Within a mean-field microkinetic model on r²SCAN+rVV10//rev-vdW-DF2 (worse than guessing on published processes), thermal ALD of TiSi2 on Si-terminated C49-TiSi2(021) (axes a < c < b) from Ti(N(CH3)2)2Cl2, then SiHCl3, then H2 (doses: 10 Pa for 2 s then 100 Pa for 10 s then 100 Pa for 10 s, with 5 s purges) (remark: this model missed its lab check; growth from the precursor alone may be false; the model has no sink for the precursor's carbon, so any that stays limits growth; some by-products' volatility is assumed; no growth of TiSi2, with solid Si3N4 favoured; that may be false, as this functional puts deposition too far uphill) is found to have a net areal density of Si atoms added per cycle at 300 °C of 0.013 atoms/nm² and a net areal density of Ti atoms added per cycle at 300 °C of 0.0063 atoms/nm².